DFT results

copper (Cu), (110) surface, 5.0 Å film by DFT (LDA) (remark: doubtful) => average DOS within approximately ±0.2 eV of the Fermi level 0.342 states/eV per atom
HfSnSe₂Te₂ (Pm) by optB88-vdW => average DOS within approximately ±0.2 eV of the Fermi level 0.269 states/eV per atom
ordered Sn₀.₅Ge₀.₅, slab model of the (100) surface, about 11 Å thick, with Pb for the outermost Sn by DFT-r2SCAN => average DOS within approximately ±0.2 eV of the Fermi level 0.376 states/eV per atom
dhcp potassium metal(10-10) (P6₃/mmc), 4.1 Å film by DFT-PBE => average DOS within approximately ±0.2 eV of the Fermi level 0.822 states/eV per atom
ordered Zr₀.₅Ti₀.₅N(11-20) (R-3m), 4.7 Å film by DFT-PBEsol => average DOS within approximately ±0.2 eV of the Fermi level 0.534 states/eV per atom
ordered PtSe₀.₅Te₁.₅(010) (Cm), 6.0 Å film by DFT-PBE => average DOS within approximately ±0.2 eV of the Fermi level 0.444 states/eV per atom
Ta₃CN₂(010) (Amm2), 13.8 Å film by DFT-PBE => average DOS within approximately ±0.2 eV of the Fermi level 0.366 states/eV per atom
HfTa₂C₃(10-10) (P-3m1), 11.0 Å film by DFT-PBEsol => average DOS within approximately ±0.2 eV of the Fermi level 0.285 states/eV per atom
strontium subnitride (Sr₂N) (R-3m), (11-20) surface, 3.8 Å film by DFT-PBE (remark: doubtful) => average DOS within approximately ±0.2 eV of the Fermi level 0.335 states/eV per atom
RhPd₂(0001) (P-3m1), 20.2 Å film by DFT (LDA) => average DOS within approximately ±0.2 eV of the Fermi level 2.084 states/eV per atom
aluminum (Al), slab model of the (110) surface, about 10 Å thick by DFT-PBEsol => average DOS within approximately ±0.2 eV of the Fermi level 0.514 states/eV per atom
TaRe (Cmmm) by DFT-PBEsol => average DOS within approximately ±0.2 eV of the Fermi level 0.514 states/eV per atom, Fermi velocity averaged over the Fermi surface 7.047 10⁵ m/s
Co₂NiSi₆(100) (I4/mmm), 3.8 Å film by DFT-r2SCAN => average DOS within approximately ±0.2 eV of the Fermi level 0.429 states/eV per atom
face-centered cubic ruthenium metal(001), 20.7 Å film by DFT-PBEsol (remark: doubtful) => average DOS within approximately ±0.2 eV of the Fermi level 1.245 states/eV per atom
Sr₂Ag₂AsPb(11-20) (P-6m2), 7.1 Å film by DFT-PBE => average DOS within approximately ±0.2 eV of the Fermi level 0.829 states/eV per atom
AlVC₂ (P3m1) by rev-vdW-DF2 => average DOS within approximately ±0.2 eV of the Fermi level 0.211 states/eV per atom